DD-PBE0 gives NaBa3TaO6 (R-3c) a calculated largest gap near EF of 5.753 eV and a calculated energy of the lowest unoccupied state relative to the highest occupied state of 5.753 eV.

HSE predicts that the neutral V_{Rh} defect (site 3 of 5) in AlCuRh14 (No. 123) (periodic cell with 32 atoms) has a near-Fermi-level density of states (DOS, window half-width ≈ 0.4 eV) of 0.847 states/eV per atom.

evGW0@r2SCAN predicts that the neutral In_{Al} defect in ordered In0.75Al0.25P0.5Sb0.5 (No. 42) (periodic cell with 32 atoms) has a calculated largest gap near EF of 0.437 eV and a calculated energy of the lowest unoccupied state relative to the highest occupied state of 0.437 eV.

PET-OMat-S (machine-learned potential) predicts that ordered SrCuInSe2.5S0.5 (No. 8) has an enthalpy of formation of -0.89 eV per atom.

PET-OMat-S (machine-learned potential) gives C2Ta3 (No. 167) a K0 of 274 GPa.

HSE12 gives the Lu_{Ca} defect in CaO4Ti2 (No. 63) (1-in-6 replacement) a near-Fermi-level density of states (DOS, window half-width ≈ 0.4 eV) of 0.098 states/eV per atom.

r²SCAN predicts that HfS (No. 109) has a calculated direct gap Eg,dir of 0.193 eV.

MACE-MPA-0 (machine-learned potential) predicts that a neutral Ga vacancy (site 2 of 2) in ZnGa3Al12 (P4/mmm) (32-atom cell, from the pure elements) has a defect formation energy of 0.71 eV.

r²SCAN predicts that a neutral Ni vacancy (site 1 of 4) in LaY3Ni8 (Cm) (36-atom cell) has a near-Fermi-level density of states (DOS, window half-width ≈ 0.4 eV) of 0.678 states/eV per atom.

PET-MAD-S 1.6 (machine-learned potential) predicts that a (010) slab of Ag2CaF8Zn (No. 12) (6.9 Å thin film) has a specific surface energy of 0.50 J/m².

optB88-vdW predicts that Ag2Pd5Te (No. 107) has a near-Fermi-level density of states (DOS, window half-width ≈ 0.4 eV) of 0.489 states/eV per atom.

GGA-PBEsol predicts that the neutral Sr_{i} defect in Al2Ga3Sr3 (No. 11) (periodic cell with 32 atoms) has a near-Fermi-level density of states (DOS, window half-width ≈ 0.4 eV) of 0.382 states/eV per atom.